Compound	Space group	Method	Result
BiInSn2Se5	Cmc21	r2SCAN+rVV10	effective electron mass in the a direction 0.17 mₑ; conduction-band effective mass along b 0.62 mₑ; m_e*[001] 0.71 mₑ
Sr2IrSnN	P4/mmm	r2SCAN	Im ε_inter at ħω = 0.5 eV 78; Im ε_inter at ħω = 0.75 eV 59; Im ε_inter at ħω = 1 eV 33; Im ε_inter at ħω = 1.25 eV 18; Im ε_inter at ħω = 1.5 eV 10; Im ε_inter at ħω = 2 eV 3.9
Cs2Li2NpTe4	C2/m	r2SCAN+rVV10	volume 35.3 Å³ per atom
TiWIr6	P4/mmm	r2SCAN	volume 14.4 Å³ per atom
Na2AmF6	P-1	r2SCAN	Am–F nearest-neighbor distance 2.18 angstrom; Na–F nearest-neighbor distance 2.24 angstrom
Mg4Ag5Ga2	C2/m	r2SCAN	Ag 4d PDOS at E_F (states/eV/Ag atom) 0.037; Ga 4s PDOS at E_F (states/eV/Ga atom) 0.084; Ga 4p PDOS at E_F (states/eV/Ga atom) 0.47
KBi(NO3)Cl3	P21/c	r2SCAN	pressure coefficient of the band gap dE_g/dP -56.5 meV/GPa; theoretical band-gap deformation potential dE_g/d ln V 1.10 eV; theoretical slope of the minimum direct gap vs. ln(V/V_0) 1.07 eV; bulk modulus under hydrostatic loading 19.4 GPa
Ra2PbThO6	R-3	r2SCAN	mean atoms-in-molecules (AIM) charge on Ra 1.62 e; mean atoms-in-molecules (AIM) charge on Pb 2.10 e; mean atoms-in-molecules (AIM) charge on Th 2.67 e; mean atoms-in-molecules (AIM) charge on O -1.33 e
Li2Ca2IrO6	C2/m	HSE06	theoretical bandgap 2.31 eV
TbRh4B4	P42/nmc	r2SCAN	R(450 nm) 53 %; R(550 nm) 51 %; R(633 nm) 53 %; R(650 nm) 55 %
Ba3Mg4Pd4	Immm	r2SCAN	Mg–Pd nearest-neighbor distance 2.80 angstrom; Ba–Pd nearest-neighbor distance 3.26 angstrom
La3PdGa3Ge2	P-62m	r2SCAN	principal component of the electric field gradient at the germanium site -15.6 ×10²¹ V/m²; η_Q(Ge) 0.00; absolute value of the nuclear quadrupole coupling constant of germanium 74.0 MHz; highest zero-field quadrupole resonance frequency of the Ge nuclei 12.3 MHz